Computed values

compound, symmetry, case, experiment, method, remark, result
orthorhombic TlBiO4, Cmmm, -, -, vdW-DF-cx, doubtful: a reported test of magnetic order or of stability may not show what is said of it, highest phonon frequency at q = 0 for the cell used in the calculation 576.7 cm-1
cubic Mg3CdSe4, P-43m, -, -, DFT (PBEsol), -, highest phonon frequency at q = 0 for the cell used in the calculation 298.0 cm-1; mixing energy relative to MgSe and CdSe in the F-43m structure 0.942 meV atom⁻¹
monoclinic AlGaSeS, Pm, -, -, HSE06+D3, -, highest phonon frequency at q = 0 for the cell used in the calculation 434.9 cm-1; mixing energy relative to Ga2SeS and Al2SeS in the P2/m structure -17.66 meV atom⁻¹
tetragonal YAgTe2, P-421m, -, -, DFT (PBEsol), -, highest phonon frequency at q = 0 for the cell used in the calculation 176.9 cm-1
orthorhombic SnSi3, Pmm2, -, -, GFN1-xTB (tight binding), -, highest phonon frequency at q = 0 for the cell used in the calculation 482.0 cm-1
orthorhombic Mg2NiO3, Immm, -1.5% uniaxial strain along [100], -, MACE-MPA-0 (machine-learned potential), -, highest phonon frequency at q = 0 for the cell used in the calculation 522.0 cm-1; E(ε) − E(0) 1.878 meV atom⁻¹; uniaxial normal stress (compression negative) -4.178 GPa
AlPS3, C2/m, -, -, rVV10, -, highest phonon frequency at q = 0 for the cell used in the calculation 492.3 cm-1
orthorhombic HgSe, Cmc21, -, -, DFT (PBEsol), -, highest phonon frequency at q = 0 for the cell used in the calculation 175.5 cm-1
tetragonal LaCuTe2, P-421m, -, -, DFT (PBEsol), -, highest phonon frequency at q = 0 for the cell used in the calculation 161.1 cm-1
monoclinic Sc2SnGeO7, Cm, -, -, DFT (r2SCAN), -, highest phonon frequency at q = 0 for the cell used in the calculation 969.4 cm-1
monoclinic CuCl3, C2/m, "-3.6% uniaxial strain along [001], other dimensions held", -, rVV10, -, highest phonon frequency at q = 0 for the cell used in the calculation 278.0 cm-1; max. atomic spin moment m_s 0.669 μ_B; E(ε) − E(0) 3.155 meV atom⁻¹; uniaxial normal stress (compression negative) -1.383 GPa
Cu4Zr2Se5S, Cm, -, -, DFT (r2SCAN), -, highest phonon frequency at q = 0 for the cell used in the calculation 291.8 cm-1; mixing energy relative to Cu2ZrS3 and Cu2ZrSe3 in the C2/m structure 8.874 meV atom⁻¹
monoclinic In2SSe2, Cm, -, -, DFT (r2SCAN), -, highest phonon frequency at q = 0 for the cell used in the calculation 344.9 cm-1
monoclinic Bi2InSbSe6, Pm, -, -, hybrid DFT (HSE06), -, highest phonon frequency at q = 0 for the cell used in the calculation 205.5 cm-1; mixing energy relative to BiSbSe3 and BiInSe3 in the P21/m structure 9.568 meV atom⁻¹
orthorhombic Ca2PdO4, Cmmm, -, -, MACE-MPA-0 (machine-learned potential), -, highest phonon frequency at q = 0 for the cell used in the calculation 484.8 cm-1
HfFe3Al2, Cmmm, -, -, MACE-MPA-0 (machine-learned potential), -, highest phonon frequency at q = 0 for the cell used in the calculation 313.4 cm-1
orthorhombic Ni2AgAl, Fmmm, -, -, EAM (force field), doubtful: it relaxed to a cell whose proportions differ from the given one's by over 8%, highest phonon frequency at q = 0 for the cell used in the calculation 300.9 cm-1
ZrTiS6, Pm, -, -, HSE06+D3, -, highest phonon frequency at q = 0 for the cell used in the calculation 595.1 cm-1; mixing energy relative to ZrS3 and TiS3 in the P21/m structure 18.06 meV atom⁻¹
orthorhombic La2CuAuZn4SnGe, Amm2, -, -, PET-OMAD-S (machine-learned potential), -, highest phonon frequency at q = 0 for the cell used in the calculation 247.7 cm-1; mixing energy relative to La2CuAuZn4Ge2 and La2CuAuZn4Sn2 in the Amm2 structure -0.712 meV atom⁻¹
Cs2RbNa3As2, R-3m, -, -, DFT (r2SCAN), -, highest phonon frequency at q = 0 for the cell used in the calculation 268.2 cm-1
cubic Cu8SeO3, F-43m, -, -, hybrid DFT (HSE06), -, highest phonon frequency at q = 0 for the cell used in the calculation 693.2 cm-1
Ge4AsP3Se4, P1, -, -, rVV10, -, highest phonon frequency at q = 0 for the cell used in the calculation 384.1 cm-1; mixing energy relative to GeAsSe and GePSe in the C2/m structure 3.313 meV atom⁻¹
tetragonal BaCaTe2, P4/mmm, -, -, DFT (r2SCAN), -, highest phonon frequency at q = 0 for the cell used in the calculation 134.1 cm-1
triclinic Mg4Si3GeN8, P1, -, -, DFT (r2SCAN), -, highest phonon frequency at q = 0 for the cell used in the calculation 938.1 cm-1; mixing energy relative to MgSiN2 and MgGeN2 in the Pna21 structure 3.824 meV atom⁻¹
tetragonal Tl2SBr2Cl4, I4/mmm, -, -, optPBE-vdW, -, highest phonon frequency at q = 0 for the cell used in the calculation 310.2 cm-1
monoclinic RbFeSe2, C2/c, "+1.6% biaxial strain in the (010) plane, other dimensions held", "unstrained RbFeSe2 (C2/c): ordered moment 2.66 μB (for Fe, moment perpendicular to chain)", DFT (PBEsol), -, highest phonon frequency at q = 0 for the cell used in the calculation 301.6 cm-1; max. atomic spin moment m_s 2.811 μ_B; E(ε) − E(0) 2.629 meV atom⁻¹; average in-plane stress (tensile positive) 0.908 GPa
orthorhombic BaCu2O3, Cmmm, -, -, DFT (PBEsol), "doubtful: differences from other cells or methods may come from unequal k-meshes, smearings or other settings", highest phonon frequency at q = 0 for the cell used in the calculation 613.7 cm-1
orthorhombic TaMo3Ru4Au4, Imm2, -, -, MACE-MPA-0 (machine-learned potential), -, highest phonon frequency at q = 0 for the cell used in the calculation 175.8 cm-1
rhombohedral CsKRbBiF6, R3, -, -, DFT (r2SCAN), -, highest phonon frequency at q = 0 for the cell used in the calculation 443.4 cm-1
tetragonal SrCaGaSbO6, I-4, -, -, DFT (PBEsol), -, highest phonon frequency at q = 0 for the cell used in the calculation 752.0 cm-1
monoclinic In4Al2NSb3As2, Pm, -, -, DFT (r2SCAN), -, highest phonon frequency at q = 0 for the cell used in the calculation 491.7 cm-1; mixing energy relative to In4Al2NSb5 and In4Al2NAs5 in the Pm structure 1.728 meV atom⁻¹
Sc2C, R-3m, -, -, hybrid DFT (HSE06), -, highest phonon frequency at q = 0 for the cell used in the calculation 601.6 cm-1